Calculated properties

| Crystal | System | Method | Remark | Initial-state Bader charge of W (no core hole) [e] | Bader charge on W in the core-hole state, including the charge of the hole [e] |
|---|---|---|---|---|---|
| uncovered (110) face of tungsten | surface W atom (bonded to 10 W, and to Cl of the adsorbate; 0.1 Å above the adsorbate-free surface's top heavy atom; one of 4 alike) beside intact adsorbed TaCl5, adsorbed at a surface density of 0.88 × 10¹⁴ per cm² | r2SCAN on r2SCAN+rVV10 geometries | partly dissociated, with a bond stretched by over 18%; at best metastable, as a reacted form is lower | 0.14 | -0.42 |